DFT results

According to RPBE on r2SCAN geometries, the gallium–vacancy pair moving on the nitrogen sublattice in N2 Ta1 Ti1 (space group I41/amd) (an ordered alloy) (remark: the same calculation in r2SCAN missed its lab check) has a Q at fixed vacancy concentration of 2.00 eV.